## indium dangling bond with two As neighbours and one O neighbour plus an added H atom, near an Al2O3/InAs(001) (In-terminated) interface, 0.5 Å into the InAs from interface 2, the lower cation-terminated (001) face of InAs against Al2O3
r2SCAN results
remark: one site in one model; a nearby site is lower; a lower state of another sort isn't counted; a lower structure may be missing; not checked against measurements
H binding energy (positive if bound) relative to interstitial H 7.0 Å into InAs, Fermi level at the InAs VBM: 0 eV
binding energy (positive if bound) relative to interstitial H 7.0 Å into the InAs, Fermi level at mid-gap of InAs: 0 eV
H trapping energy relative to the H interstitial 7.0 Å into InAs (positive = bound), E_F = E_C of InAs: 0 eV